DFT results

1. Tl3SbBr6 (Fm-3m): PBEsol formation energy from the elements -0.75 eV per atom